First-principles data

Crystal & Space group & Case & Theory & Atomic volume [Å³/atom] \\
\hline
NaAuBr$_2$ & R$\bar{3}$m & at 2 GPa & PET-OMat-S (machine-learned potential) & 24.6 \\